First-principles data

With DFT-r2SCAN, we obtain for Si (Fd-3m) (under a constant hydrostatic pressure of 4 GPa, in tension along [111], other stresses relaxed, stress and strain counted from the hydrostatic state) a true tensile stress at 1% strain of 2.04 GPa, a true tensile stress at 2.5% strain of 5.03 GPa, a true tensile stress at 5% strain of 9.82 GPa, a true tensile stress at 7.5% strain of 14.2 GPa, a true tensile stress at 10% strain of 18.1 GPa and a true tensile stress at 12.5% strain of 21.4 GPa.